{"compound": "bare Co(0001) slab", "system": "reaction Ru(tmm)(CO)3 → C7H5O3Ru* + H* (by C-H scission; Ru(tmm)(CO)3 = tricarbonyl(trimethylenemethane)ruthenium) at a full inhibitor layer of (dimethylamino)trimethylsilane (bound by SiMe3(NMe2) → SiC5H14N* + ½ H2; 2.0 per nm²), surface cell area 1.47 nm², p = 10 Pa", "method": "transition-state theory on r2SCAN+rVV10", "remark": "not checked against measurements; from a constrained structure, not a true saddle; the inhibitors move aside, over an unknown barrier; the top may be a constrained point on the way into the layer; with estimated vibrations", "log10 of the first-order pre-exponential factor for reaction of the adsorbed species in s⁻¹ at 250 °C": 12.1, "log10 k_fwd (k_fwd in s⁻¹, adsorbed reactant) at 250 °C": 6.2}
{"compound": "TiN (100), bare", "system": "reaction [C2H6N]* + RuCp2 → C5H5* + [C2H6N]Ru(C5H5) (RuCp2 = bis(cyclopentadienyl)ruthenium) at a full inhibitor layer of bis(dimethylamino)dimethylsilane (bound by SiMe2(NMe2)2 → SiC4H12N* + C2H6N*; 1.1 per nm²), less one molecule per cell,, surface cell area 1.78 nm², p = 10 Pa", "method": "transition-state theory on r2SCAN+rVV10", "remark": "not checked against measurements; from a constrained structure, not a true saddle; with estimated vibrations", "log10 of the first-order pre-exponential factor for reaction of the adsorbed species in s⁻¹ at 250 °C": 12.8, "log10 k_fwd (k_fwd in s⁻¹, adsorbed reactant) at 250 °C": -27.5}
{"compound": "a-SiO₂ (4.1 OH/nm²)", "system": "reaction HexSH → C6H13S* + H* (by S-H scission, opening one of the surface's Si-O bonds; HexSH = hexanethiol), surface cell area 1.45 nm², p = 10 Pa", "method": "transition-state theory on r2SCAN+rVV10", "remark": "this method missed its lab check on sticking probabilities; a lower path may exist; one patch of a glass that a learned potential made; the saddle covers only part of the step; the slab has a lower form; with estimated vibrations", "log10 of the first-order pre-exponential factor for reaction of the adsorbed species in s⁻¹ at 250 °C": 12.3, "log10 k_fwd (k_fwd in s⁻¹, adsorbed reactant) at 250 °C": -4.0}
{"compound": "bare Ru(0001)", "system": "reaction Hf(NMe2)4 → C8H23HfN4* + H* (by C-H scission; Hf(NMe2)4 = tetrakis(dimethylamido)hafnium) at a full inhibitor layer of acetylacetone (enol) (bound by Hacac → C5H7O2* + ½ H2; 2.5 per nm²), less one molecule per cell,, 1.57 nm² cell, gas at 10 Pa", "method": "transition-state theory on r2SCAN+rVV10", "remark": "not checked against measurements; with estimated vibrations", "log10 of the first-order pre-exponential factor for reaction of the adsorbed species in s⁻¹ at 250 °C": 8.6, "log10 k_fwd (k_fwd in s⁻¹, adsorbed reactant) at 250 °C": 5.0}
{"compound": "a-Al₂O₃ (7.2 OH/nm²)", "system": "reaction [C6H6N]* + MoOCl4 → Cl* + [C6H6N]MoOCl3 at a full inhibitor layer of aniline (bound by aniline + OH* → C6H6N* + H2O; 4.5 per nm²), surface cell area 1.11 nm², p = 10 Pa", "method": "transition-state theory on r2SCAN+rVV10", "remark": "not checked against measurements; a higher saddle may lie on the way; from a constrained structure, not a true saddle; one patch of a glass that a learned potential made; the adsorbed precursor is ionized, so this holds only at about one per cell; the constraint may raise the top; the slab has a lower form; with estimated vibrations", "log10 of the first-order pre-exponential factor for reaction of the adsorbed species in s⁻¹ at 400 °C": 12.0, "log10 k_fwd (k_fwd in s⁻¹, adsorbed reactant) at 400 °C": -13.0}
{"compound": "bare W(110) slab", "system": "reaction AlMe2(OiPr) → AlMe(OiPr)* + Me* (AlMe2(OiPr) = isopropoxodimethylaluminium) at a full inhibitor layer of acetic acid (bound by AcOH → C2H3O2* + ½ H2; 7.4 per nm²), surface cell area 1.48 nm², p = 10 Pa", "method": "transition-state theory on r2SCAN+rVV10", "remark": "not checked against measurements; from a constrained structure, not a true saddle; the inhibitors move aside, over an unknown barrier; with estimated vibrations", "log10 of the first-order pre-exponential factor for reaction of the adsorbed species in s⁻¹ at 250 °C": 13.1, "log10 k_fwd (k_fwd in s⁻¹, adsorbed reactant) at 250 °C": -52.5}
{"compound": "bare Cu(111) slab", "system": "reaction toluidine → C7H8N* + H* (by N-H scission; toluidine = p-toluidine), surface cell area 0.88 nm², p = 10 Pa", "method": "transition-state theory on r2SCAN+rVV10", "remark": "this method missed its lab check on sticking probabilities", "log10 of the first-order pre-exponential factor for reaction of the adsorbed species in s⁻¹ at 250 °C": 12.6, "log10 k_fwd (k_fwd in s⁻¹, adsorbed reactant) at 250 °C": 1.9}
{"compound": "amorphous Si₃N₄ film surface with NH₂ and NH site densities of 4.3 and 4.3 nm⁻², respectively", "system": "reaction N-H* + Hf(MeCp)2Me(OMe) → N-Hf(MeCp)2(OMe)* + CH4 (Hf(MeCp)2Me(OMe) = methoxo(methyl)bis(methylcyclopentadienyl)hafnium) at a full inhibitor layer of acetylacetone (enol) (bound by Hacac + NH2* → C5H7O2* + NH3; 3.4 per nm²), surface cell area 1.16 nm², p = 10 Pa", "method": "transition-state theory on r2SCAN+rVV10", "remark": "not checked against measurements; from a constrained structure, not a true saddle; its edge-sharing tetrahedra may be unusually reactive; one patch of a glass that a learned potential made; the slab has a lower form; with estimated vibrations", "log10 of the first-order pre-exponential factor for reaction of the adsorbed species in s⁻¹ at 250 °C": 10.2, "log10 k_fwd (k_fwd in s⁻¹, adsorbed reactant) at 250 °C": -64.2}
{"compound": "a-HfO₂ (6.7 OH/nm²)", "system": "reaction O-H* + HfCp(NMe2)3 → O-Hf(C5H5)(NMe2)2* + HNMe2 (HfCp(NMe2)3 = (cyclopentadienyl)tris(dimethylamido)hafnium) at a full inhibitor layer of isopropanol (bound by iPrOH + OH* → C3H7O* + H2O; 5.0 per nm²), surface cell area 1.19 nm², p = 10 Pa", "method": "transition-state theory on r2SCAN+rVV10", "remark": "not checked against measurements; a surface atom is drawn up, over an unknown barrier; from a constrained structure, not a true saddle; one patch of a glass that a learned potential made; with estimated vibrations", "log10 of the first-order pre-exponential factor for reaction of the adsorbed species in s⁻¹ at 250 °C": 8.1, "log10 k_fwd (k_fwd in s⁻¹, adsorbed reactant) at 250 °C": -53.7}
{"compound": "bare Mo(110) slab", "system": "reaction [C4H9O3P]H* + Ru(EtCp)2 → [C4H9O3P]Ru(EtCp)* + EtCpH (Ru(EtCp)2 = bis(ethylcyclopentadienyl)ruthenium) at a full inhibitor layer of butylphosphonic acid (bound by BuPO3H2 → PC4H10O3* + ½ H2; 5.9 per nm²), less one molecule per cell,, surface cell area 1.54 nm², p = 10 Pa", "method": "transition-state theory on r2SCAN+rVV10", "remark": "not checked against measurements; from a constrained structure, not a true saddle; the reference layer relaxed to a lower form; with estimated vibrations", "log10 of the first-order pre-exponential factor for reaction of the adsorbed species in s⁻¹ at 250 °C": 12.9, "log10 k_fwd (k_fwd in s⁻¹, adsorbed reactant) at 250 °C": -50.9}